r2SCAN meta-GGA gives β-AuTi₃ (+2% (001) biaxial strain, out-of-plane dimension fixed) a mean NN distance of 2.642 angstrom, a minimum first-shell coordination distance d_min of Ti of 2.543 angstrom and a d_max from Ti to its first coordination shell of 3.169 angstrom. GGA-PBEsol gives B8N7P (Pm) (+1.6% uniaxial strain along [010], other dimensions held) a mean NN distance of 1.584 angstrom, a minimum first-shell coordination distance d_min of P of 1.777 angstrom and a d_max from P to its first coordination shell of 1.846 angstrom. GGA-PBE gives AlInScN₃ (P3m1, trigonal) (under +1.8% shear between [1-100] and [0001]) a mean NN distance of 2.175 angstrom, a minimum first-shell coordination distance d_min of In of 2.269 angstrom and a d_max from In to its first coordination shell of 2.345 angstrom. PBE+D3(BJ) predicts that VAsBr (P3m1, trigonal) (uniaxially strained by +2% along [1-100], zero transverse strain) has a mean NN distance of 2.491 angstrom, a minimum first-shell coordination distance d_min of As of 2.460 angstrom and a d_max from As to its first coordination shell of 2.481 angstrom. PBE+D3(BJ) gives HgAgBrI (P3m1) (on the lattice of AuAgBrI) a mean NN distance of 2.888 angstrom and a mean distance between the mercury site and the 7 closest atoms of 2.976 angstrom. PBE+D3(BJ) predicts that MoW₃S₈ (Pmm2, orthorhombic) (-3.6% (010) biaxial strain, out-of-plane dimension fixed) has a mean NN distance of 2.383 angstrom, a minimum first-shell coordination distance d_min of Mo of 2.378 angstrom and a d_max from Mo to its first coordination shell of 2.381 angstrom. GGA-PBE gives HfSi₃O₈ (C2/m, monoclinic) (at the lattice parameters of GeSi₃O₈) a mean NN distance of 1.776 angstrom and a mean distance between the hafnium site and the 6 closest atoms of 1.994 angstrom. rev-vdW-DF2 predicts that ScBN₂ (C2/m, monoclinic) (at the lattice parameters of AlBN₂) has a mean NN distance of 1.614 angstrom and a mean distance between the scandium site and the 3 closest atoms of 2.155 angstrom.